Calculated properties

crystal & case & theory & remark & quadrupole coupling C_Q of ¹⁷O [MHz] \\
\hline
amorphous 3:1:2 indium-gallium-zinc oxide & O atom (bonded to 2 In and 1 Ga; to 3 In and 1 Ga without the defect; 2.53 Å from the defect) at an O vacancy (charge +2; the missing O was bonded to 3 In and 1 Ga; nearest metals Ga at 2.2 Å, In at 2.3 Å, In at 2.4 Å, In at 2.5 Å and Zn at 3.2 Å) & LAK on r2SCAN geometries & such values missed their lab check; a learned potential made the glass & 4.46 \\